crystal, case, method, remark, ¹⁷O NMR quadrupolar coupling parameter C_Q [MHz]
amorphous-phase InGaZnO4, "O atom (bonded to 1 Ga and 3 Zn; 2.71 Å from the defect) at an O vacancy (charge +2; the missing O was bonded to 2 Ga and 1 Zn; nearest metals Zn at 1.8 Å, Ga at 2.2 Å, Ga at 2.3 Å, Zn at 2.9 Å and Zn at 3.4 Å)", HSE06 on r2SCAN geometries, such values missed their lab check; a learned potential made the glass, -1.43